r2SCAN gives LiLa4AuO8 (Cmmm) a percent a-axis strain at 1% volumetric strain of 0.29, a Δb/b (%) per 1% ΔV/V of 0.41 and a per cent change in c-axis length for a unit-cell volume change of 1 per cent of 0.29.